Crystal & Symmetry & System & Functional & Result \\
\hline
MnAg$_2$Sn & Fm-3m, cubic & constrained to the MnPd$_2$Sn lattice & r2SCAN meta-GGA & nearest-neighbor distance averaged over all atoms 2.769 Å; mean distance between the silver site and the 8 closest atoms 2.769 Å \\
palladium metaarsenate (PdAs$_2$O$_6$) & P-31m, trigonal & under biaxial strain of +1% in the (10-10) plane, other dimensions fixed & r2SCAN meta-GGA & nearest-neighbor distance averaged over all atoms 1.888 Å; smallest first-neighbour distance of palladium 2.239 Å; largest Pd–ligand distance in the first coordination shell 2.255 Å \\
WSn$_2$S$_6$ & C2/m, monoclinic & constrained to the WV$_2$S$_6$ lattice & r2SCAN+rVV10 & nearest-neighbor distance averaged over all atoms 2.423 Å; mean distance between the tin site and the 6 closest atoms 2.465 Å \\
BaOsGeO$_6$ & P312, trigonal & shear strain of +3.6% between the [1-100] and [11-20] directions & HSE06 hybrid DFT & nearest-neighbor distance averaged over all atoms 1.987 Å; smallest first-neighbour distance of barium 2.732 Å; largest Ba–ligand distance in the first coordination shell 2.794 Å \\
CdGe$_2$ZnO$_4$ & Imm2, orthorhombic & constrained to the CdSn$_2$ZnO$_4$ lattice & r2SCAN+rVV10 & nearest-neighbor distance averaged over all atoms 2.081 Å; mean distance between the germanium site and the 4 closest atoms 2.073 Å \\
sodium gallate (NaGaO$_2$) & P6$_3$/mmc, hexagonal & constrained to the CuGaO$_2$ lattice & r2SCAN meta-GGA & nearest-neighbor distance averaged over all atoms 1.932 Å; mean distance between the sodium site and the 2 closest atoms 1.924 Å \\
Ta$_2$Mn$_4$GeSi & P4/mmm, tetragonal & constrained to the V$_2$Mn$_4$GeSi lattice & DFT (PBEsol) & nearest-neighbor distance averaged over all atoms 2.427 Å; mean distance between the tantalum site and the 14 closest atoms 2.644 Å \\
Mo$_3$IrN & Pm-3m, cubic & constrained to the Cr$_3$IrN lattice & DFT (PBEsol) & nearest-neighbor distance averaged over all atoms 2.041 Å; mean distance between the molybdenum site and the 2 closest atoms 1.885 Å \\
MgYAg$_2$ & P6$_3$/mmc, hexagonal & constrained to the MgYCu$_2$ lattice & r2SCAN meta-GGA & nearest-neighbor distance averaged over all atoms 2.734 Å; mean distance between the silver site and the 11 closest atoms 2.861 Å \\
RbBrF & I4/mmm & on the lattice of RbClF & HSE06 hybrid DFT & nearest-neighbor distance averaged over all atoms 2.476 Å; mean distance between the bromine site and the 2 closest atoms 2.378 Å \\
Ga$_4$AlBAs$_6$ & P3m1, trigonal & constrained to the Ga$_4$AlBP$_6$ lattice & r2SCAN meta-GGA & nearest-neighbor distance averaged over all atoms 2.268 Å; mean first-shell distance ⟨R⟩ for the As site 2.305 Å \\
Cu$_2$Sc$_2$Se$_2$TeS & P1, triclinic & constrained to the Cu$_2$Al$_2$Se$_2$TeS lattice & r2SCAN meta-GGA & nearest-neighbor distance averaged over all atoms 2.329 Å; mean distance between the scandium site and the 4 closest atoms 2.547 Å \\
Au$_6$ZnGa & Cmmm, orthorhombic & shear strain of +2.25% between the [010] and [100] directions & r2SCAN meta-GGA & nearest-neighbor distance averaged over all atoms 2.745 Å; smallest first-neighbour distance of zinc 2.699 Å; largest Zn–ligand distance in the first coordination shell 3.073 Å \\
Pt$_2$Ag$_3$ & I4/mmm, tetragonal & constrained to the Pt$_2$Pd$_3$ lattice & DFT (PBEsol) & nearest-neighbor distance averaged over all atoms 2.743 Å; mean distance between the silver site and the 12 closest atoms 2.751 Å \\
IrRhSi$_2$ & P2$_1$/m, monoclinic & under biaxial strain of +1% in the (010) plane, other dimensions fixed & r2SCAN meta-GGA & nearest-neighbor distance averaged over all atoms 2.419 Å; smallest first-neighbour distance of iridium 2.426 Å; largest Ir–ligand distance in the first coordination shell 3.157 Å \\
K$_2$Cu$_2$STe & Amm2, orthorhombic & constrained to the Rb$_2$Cu$_2$STe lattice & HSE06 hybrid DFT & nearest-neighbor distance averaged over all atoms 2.644 Å; mean distance between the potassium site and the 9 closest atoms 3.718 Å \\